1. PbS2 in I4/mcm: DFT-PBEsol lattice constant a 6.071 Å, lattice constant c 7.467 Å, density 6.548 g/cm³, mean distance to the nearest neighbour 2.404 Å, shortest distance between two atoms 2.080 Å
2. Li2CaSi in P4/mmm: SevenNet-l3i5 (machine-learned potential) volume 20 Å³/atom
3. In6AlGaN8 in Cm: PW91 (remark: doubtful) hole mass (harmonic mean over directions) 0.711 m_e
4. WMoS4 in Cm, sheet, 2 layers: DFT (LDA) (remark: doubtful) electron affinity 4.4 eV
5. Co2NiSi6 in P-3m1, neutral Co-on-Ni antisite, 36-atom cell, from the pure elements: DFT-PBE formation energy -0.1 eV
6. Be3ZnS2Te2 in R3m, (11-20) slab, t_film = 9.6 Å: DFT-r2SCAN calculated band gap 2.2 eV
7. 2H-tungsten disulphide, Cl on the S site (ClS), doped at 1 in 16, biaxially strained by +2% in the (0001) plane: DFT (LDA) (remark: doubtful: it includes the strain energy of another functional's geometry) substitution energy 1.4 eV
8. ordered Ge0.5Si0.5O2 in P-42_1m, (100) slab, t_film = 6.5 Å: HSE06@PBE electron affinity 5.0 eV